DFT results

| Compound | Space group | Case | Functional | Remark | Result |
|---|---|---|---|---|---|
| amorphous SiO2 with 2.1 OSiMe3 and 2.1 OH per nm² | - | etch step (*O)3Si(OSi(CH3)3) + HCl(g) → (*O)2SiCl(OSi(CH3)3) + *OH (HCl breaking the Si-O back bond), at the Si that starts bonded to O at 1.59, O at 1.61, O at 1.65 and O at 1.65 Å, whose 1.65 Å bond breaks, 1.45 nm² cell | HSE06-D3(BJ)//r²SCAN+rVV10 | r2SCAN+rVV10 missed its lab check on barriers; one patch of a glass that a learned potential made; one site of one small amorphous model | intrinsic activation barrier (referenced to the adsorbed reactants) 1.62 eV; E(TS) − E(separated reactants) 1.26 eV; reverse activation barrier 2.20 eV |
| clean (0001) surface of ruthenium | - | band of the O-H stretch of OH bonded to three Ru (one mode per cell) at the reacting site after the step H2O → OH* + H* (H2O dissociates at a bond to H), 1.0 nm² per periodic cell | r²SCAN+rVV10 | not checked against measurements; the product may have lower forms | surface-normal component of the infrared intensity per cell 44 km/mol |
| alpha-aluminum(III) oxide | - | $\mathrm{H_{i}}$ center, total spin moment of 1 μB in the 0 charge state and 0 μB in the -1 charge state | HSE06 + one-dimensional multiphonon theory | one charge is never the lowest (negative U); other routes probably dominate; such values missed their lab check badly, and real capture can be far faster | direct NMP hole capture cross section, 300 K, charge state -1 1.1e-24 cm²; direct NMP hole capture cross section, 450 K, charge state -1 4.2e-24 cm²; nonradiative hole capture coefficient at 300 K, direct multiphonon emission, for a centre initially in charge state -1 8.5e-18 cm³/s |
| elemental silicon | Fd$\bar{3}$m, #227 | Si recoil, [-1 0.19 0] recoil in a 144-atom cell at 0 K, 4-fold Si coordination, launched 47° from the vector to a bonded neighbour, initial line of flight passing 1.5 Å from the Si atom 4.3 Å ahead | r²SCAN molecular dynamics | - | maximum kinetic energy of any atom other than the PKA at a recoil energy of 22.6 eV 3.7 eV; maximum kinetic energy of any atom other than the PKA at a recoil energy of 24.8 eV 4.4 eV |
| a-InGaZnO$_{4}$ | - | Zn atom (bonded to 4 O; 2.90 Å from the defect) at an O vacancy (charge +2; the missing O was bonded to 1 In and 2 Ga; nearest metals Ga at 1.9 Å, Ga at 2.2 Å, In at 2.3 Å, Zn at 2.8 Å and Zn at 2.9 Å) | DFT-r2SCAN | such values missed their lab check; a learned potential made the glass | ⁶⁷Zn quadrupolar coupling constant C_Q -18.7 MHz; asymmetry η$_{Q}$ of the quadrupole coupling tensor 0.84 |
| MoO$_{2}$Cl$_{2}$ adsorbed on CH$_{3}$-precovered Mo(110) with 7.1 CH$_{3}$ per nm² | - | slab cell with a surface area of 1.12 nm² | r²SCAN+rVV10//rev-vdW-DF2 | the same calculation in rev-vdW-DF2 missed its lab check on clean surfaces; it may split as it lands | adsorption energy penalty vs. the clean surface (positive = weaker binding) 2.21 eV |
| reaction in water of the OH⁻ anion with the silicon nitride model compound Si(NH$_{2}$)$_{2}$(OH)-NH$_{2}$ to break the Si–N bond | - | associative attack at 1 molar etchant, with 3 more water molecules included explicitly | ωB97M-V/SMD//B3LYP-D4 | this method missed its lab check | relative electronic energy of the pre-reactive complex (separated reactants set to zero) -66.1 kJ mol⁻¹; E$_{el}$(TS1) − E$_{el}$(separated reactants) for Si–O bond formation with H transfer -13.1 kJ mol⁻¹; electronic energy of INT1 (adduct) relative to the isolated reactants -53.9 kJ mol⁻¹; E$_{el}$(TS2, H transfer) − E$_{el}$(separated reactants) -32.3 kJ mol⁻¹; INT2 (adduct) electronic energy relative to infinitely separated reactants -64.1 kJ mol⁻¹; TS3 electronic energy (Si-N bond breaks, vs. free reactants) -58.8 kJ mol⁻¹ |
| orthorhombic Hf0.5Zr0.5O2(100) on amorphous SiO2 | - | Si atom (bonded to 4 O at 1.58 to 1.62 Å; 5.9 Å into the amorphous SiO2 from the interface) in a stack | DFT-HSE06 | one small model of the interface; the alloy is an ordered stand-in | IAO partial charge on Si in the ground state 1.86 e |
| amorphous Si$_{3}$N$_{4}$ film surface with NH$_{2}$ and NH site densities of 4.3 and 4.3 nm⁻², respectively | - | reaction N-H* + SiMe2Cl2 → N-SiMe2Cl* + HCl (SiMe2Cl2 = dichlorodimethylsilane), lateral cell area 1.16 nm², under 10 Pa of gas | transition-state theory on r²SCAN+rVV10 | this method missed its lab check on sticking probabilities; its edge-sharing tetrahedra may be unusually reactive; one patch of a glass that a learned potential made; other bonds change too; the adsorbed by-product has given its proton to another atom; the slab has a lower form | common logarithm of the net per-site reaction rate in s⁻¹ at 150 °C, competition from other reactions ignored -2.4; common logarithm of the net per-site reaction rate in s⁻¹ at 250 °C, competition from other reactions ignored -2.1; common logarithm of the net per-site reaction rate in s⁻¹ at 350 °C, competition from other reactions ignored -1.9; common logarithm of the net per-site reaction rate in s⁻¹ at 450 °C, competition from other reactions ignored -1.7 |
| one Pd atom on free-standing monolayer 1H-MoS2 with a vacancy of one Mo and all its six S neighbours | - | where it lands, in a periodic sheet of 74 atoms | r²SCAN+rVV10 | - | HOMO level, with the atom-side vacuum level as zero -5.85 eV; E$_{LUMO}$ vs. vacuum level on the side with the atom -5.51 eV |
| the gas-phase dissociation AuCl(PF3) → Au(PF3) + Cl | - | - | ωB97M-V//ωB97X-D3(BJ) | not checked against measurements | dissociation energy at 0 K 4.53 eV |
| periclase (magnesium monoxide) | - | $\mathrm{S_{O}}$ center, neutral defects, 1 × 10²⁰ cm⁻³, 300 K, RTA | HSE06 (partly with r²SCAN force constants) + T-matrix and Boltzmann transport | the same calculation in r2SCAN missed its lab check | phonon frequency f_50 at 50% of the accumulated κ$_{ph}$ 5.4 THz; phonon mean free path (MFP) at which cumulative κ reaches 50% of the total 41 nm |
| gas-phase dissociative electron attachment e⁻ + Ga(CH2tBu)Cl2 → Ga(CH2tBu)Cl⁻ + Cl | - | - | ωB97M-V//ωB97X-D3(BJ) | not checked against measurements | thermochemical threshold E$_{th}$(0 K) 2.44 eV |
| hydroxylated ($\bar{1}$11) surface of monoclinic HfO$_{2}$ with 2.3 terminal and 2.3 bridging OH groups per nm² | - | O atom (bonded to C and Hf, and to Hf of the surface; one of 2 alike) of intact adsorbed Hf(OMe)4, adsorbed at a surface density of 0.76 × 10¹⁴ per cm² | PBEsol ΔSCF on r²SCAN+rVV10 geometries | its lab check passed, but had no case like this; a bond of the surface opens | O 1s core-level binding energy (CLBE, from the surface's pre-adsorption vacuum level, aligned to one measured peak) 536.60 eV; O 1s core-level shift with respect to the substrate line 1.25 eV |
| amorphous Al2O3 between TaN(001) electrodes with 4.8 more O per nm² | - | O atom (bonded to 4 Al at 1.82 to 1.96 Å; 4.3 Å into the amorphous Al2O3 from the electrode's outer plane) in a stack | DFT-r2SCAN | one small model of the interface; the stack has a lower, rebuilt form | topological (Bader) charge of O in the ground state -1.74 e; increase in electron population on the core-hole atom from states within about 1 eV of the Fermi energy 0.00 |
| Ge(100)-p(2×2) + 7.8 Br/nm², adsorbed on the bare buckled-dimer surface | - | 1.28 nm² slab cell | r²SCAN+rVV10 | a rebuilt layer, which a real surface needn't reach; from a provisional projection | mean ICOHP in the starting surface of the germanium–germanium back bonds that remain intact, surface Ge subsequently bonded to 1 added Br -4.82 eV; bond-averaged ICOHP for intact back bonds from surface Ge with 1 added Br to neighboring Ge, after modification -4.85 eV |